DFT results

## wurtzite zinc oxide in #186, nitrogen at an interstitial site, total magnetization (μB): 2 for q = +1, 1 for q = 0
DD-r²SCAN results
remark: such values missed their lab check
relaxation energy in charge state +1, from the equilibrium geometry of charge state 0: 1.17 eV
S (q = +1, from the q = 0 geometry): 30
effective phonon energy ħΩ in charge state +1, along the +1/0 configuration coordinate: 35 meV
effective phonon energy ħΩ in charge state 0, along the +1/0 configuration coordinate: 38 meV
emission bandwidth at 0 K for hole capture by a center of charge 0: 0.49 eV

## IGZO in #10, complex of aluminum substituting for gallium and fluorine at an interstitial site, Ga and Zn ordered in rows, charge -1, atom: O with 1 Ga at 1.81 Å, 1 Al at 1.90 Å, 2 Zn at 2.18 Å and 1 F at 2.27 Å, 1.9 Å from the defect
r²SCAN ΔSCF results
remark: such values missed their lab check
O 1s core-level shift relative to the same site in the perfect crystal: -1.04 eV
O 1s core-level binding energy shift relative to the average over O sites in the perfect crystal: -0.77 eV
initial-state component of the oxygen 1s XPS chemical shift, referenced to the same crystallographic site in the defect-free host: -1.23 eV
final-state relaxation contribution to the O 1s BE shift from the perfect-lattice value at the same site: 0.19 eV

## *CH3C(CH2)(O)C(CH)CH2 → *CH3C(CH)(O)C(CH)CH2 + *H over Ru(10-11)
r²SCAN+rVV10//rev-vdW-DF2 results
remark: not checked against measurements
ΔEr (each adsorbed species calculated separately): -0.04 eV

## the reaction CH3CC* → CH2CC* + H* on Mo(110)
r²SCAN+rVV10//rev-vdW-DF2 results
remark: not checked against measurements
ΔEr (each adsorbed species calculated separately): 0.13 eV

## the gas-phase reaction InMe(OH)2 → In(OH)2 + Me
CCSD(T)//PBE0-D3(BJ) results
remark: not checked against measurements
enthalpy of bond dissociation at 298 K: 262.7 kJ mol⁻¹

## β-Si3N4(0001) with NH2 and NH coverages of 6.0 and 6.0 nm⁻², band of the antisymmetric N-H stretch of weakly hydrogen-bonded NH2 bonded to Si (2 modes per cell) at the reacting site after the step N-H* + Si(nPr)Cl3 → N-Si(nPr)Cl2* + HCl, 1.5 nm² surface cell
GGA-PBEsol results
remark: the product may have lower forms
average length of the bonds undergoing the stretching vibration: 1.023 angstrom

## zinc-blende gallium arsenide in #216, complex of oxygen substituting for arsenic and silicon substituting for gallium, defect charge of 0
r²SCAN results
remark: such values missed their lab check, which had only other elements; one k-point can split like atoms by about 0.3 eV
initial-state Ga 2p core-level binding energy shift relative to the pristine crystal for an atom 2.4 Å from the defect center: 0.45 eV
initial-state Ga 2p core-level shift (CLS) in binding energy vs. pristine bulk, mean over 2 atoms 2.9 Å from the defect centre: 0.25 eV
initial-state Ga 2p core-level shift (CLS) in binding energy vs. pristine bulk, mean over 2 atoms 4.0 Å from the defect centre: 0.00 eV
initial-state Ga 2p core-level binding energy shift relative to the pristine crystal for an atom 4.2 Å from the defect center: 0.09 eV
initial-state Ga 2p core-level binding energy shift relative to the pristine crystal for an atom 5.3 Å from the defect center: 0.25 eV
initial-state Ga 2p core-level binding energy shift relative to the pristine crystal for an atom 5.9 Å from the defect center: -0.22 eV

## amorphous 1:1:2 indium-gallium-zinc oxide, O atom (bonded to 1 Ga and 2 Zn; to 1 In, 1 Ga and 2 Zn without the defect; 3.54 Å from the defect) at an O vacancy (charge +2; the missing O was bonded to 3 In and 1 Zn; nearest metals In at 2.1 Å, In at 2.2 Å, Zn at 2.4 Å, In at 2.8 Å and Zn at 3.5 Å)
HSE06 on r²SCAN geometries results
remark: such values missed their lab check; a learned potential made the glass; includes a lasting rearrangement of the glass
¹⁷O quadrupolar coupling constant C_Q: 4.81 MHz

## diamond cubic silicon, arsenic at an interstitial site, charge 0, spin 1/2, about Cs symmetry, nucleus: Si with 1 As at 2.27 Å and 3 Si at 2.31 to 2.36 Å, 2.27 Å from the atom with the most spin
HSE results
remark: the isotropic part lacks core polarization
²⁹Si A-tensor principal component of least magnitude: 12.1 MHz
intermediate-magnitude principal value of the ²⁹Si hyperfine tensor: 13.4 MHz
largest-magnitude principal value of the ²⁹Si hyperfine tensor: 15.2 MHz

## amorphous 5:1:6 indium-gallium-zinc oxide, O atom (bonded to 1 In and 2 Zn; 2.55 Å from the defect) at an O vacancy holding one H (charge -1; as H on metal; the missing O was bonded to 4 In; nearest metals In at 1.7 Å, In at 2.2 Å, In at 2.3 Å, In at 2.6 Å and In at 3.7 Å)
LAK on r²SCAN geometries results
remark: such values missed their lab check; a learned potential made the glass; it may ionize in a larger cell; metals trap two of the electrons, and in HSE06 such forms are almost never as stable as charge +1
¹⁷O quadrupolar coupling constant C_Q: -4.91 MHz

## monoclinic hafnium oxide, hydrogen at an interstitial site, total magnetization (μB): 1 for q = 0, 0 for q = -1
DD-r²SCAN results
remark: one charge is never the lowest (negative U)
(-/0) CTL above the VBM: 3.20 eV
(-/0) CTL below the CBM: 3.38 eV

## α-cristobalite SiO2(101) slab with single (Q3) silanols at a coverage of 4.9 nm⁻², Si atom (in a molecule with no bond to the surface; bonded to O and 3 C) of intact adsorbed SiMe3(OMe), surface coverage 0.61 nm⁻²
PBEsol ΔSCF on r²SCAN+rVV10 geometries results
remark: its lab check passed, but had no case like this
Si 2p3/2 XPS binding energy referred to the vacuum level of the surface before adsorption and calibrated to a single measured peak: 106.44 eV
Si 2p3/2 CLS relative to the substrate component: -1.97 eV

## SiHF2* → SiF2* + H* on Co/Si-terminated CoSi2(110)
harmonic transition-state theory on rev-vdW-DF2 results
remark: this method missed its lab check on barriers
log10 of the forward rate constant in s⁻¹ at 200 °C: 12.6
log10 of the forward rate constant in s⁻¹ at 300 °C: 12.7
log10 of the forward rate constant in s⁻¹ at 400 °C: 12.9
log₁₀(k_−1/s⁻¹), reverse step, per site with θ = 1 for each reacting adsorbate, T = 300 °C: 12.7

## W adatom on Si-terminated W5Si3-type W5Si3(110), top atoms rearranged into the most stable geometry found in the bulk-terminated surface cell
GGA-PBEsol results
remark: not checked against measurements
ΔEf^eff vs. stoichiometric bulk at 300 °C: 2.06 eV

## H-terminated Si0.5Ge0.5(100)-(2×1) (one H per dimer atom), band of the Si-H stretch of SiH bonded to three Ge (one mode per cell) at the reacting site before the step Si-H* + HfCl4 → Si-HfCl3* + HCl, 1.2 nm² surface cell
GGA-PBEsol results
remark: one random arrangement of the alloy
harmonic wavenumber: 2095 cm⁻¹

## gas-phase reaction Ru(cyclo[CHCHCHCHN])(EtCp) + Si(OH)4 → Ru(cyclo[CHCHCHCHN])(OSi(OH)3) + EtCpH, second reactant: a molecular model of a silanol, in a model with no Si-H; surface modeled: silica; EtCpH: 1-ethylcyclopentadiene
ωB97X-D3(BJ) results
remark: the new group bends back onto the metal, which a surface may not allow
Ru-O bond length in the first product (bond formed by the reaction): 2.01 angstrom
Mayer bond order of the new Ru-O bond in the first product: 0.56
Hirshfeld partial charge on the Ru atom of the first product: 0.39 e